Computed values

Q: What does HSEsol give for the Se_Te⁰ defect (site 1 of 4) in Hf3Zr2Se6Te4 [#156] (cell size N_atoms = 45)?
A: The D(E) averaged from about 0.4 eV below to about 0.4 eV above E_F is 0.147 states/eV per atom.

Task: estimate the HSE06 result for the N_C⁰ defect (next to 6 Nb) in Nb6WC2N5 [#1] (pure-element reservoirs, 28-atom supercell) (remark: doubtful: it includes the strain energy of another functional's geometry).
Answer: formation energy E_f -2.10 eV